Computed values

Compound & Case & Theory & Remark & Segregation energy at the most favorable site relative to the corresponding bulk TiSi2 site, negative if segregating [eV] \\
\hline
C54 TiSi2 (101) twin boundary with interstitial oxygen & 1.24 solute atoms per nm², with a the shortest axis and c the longest & DFT-r2SCAN & not checked against measurements & -0.46 \\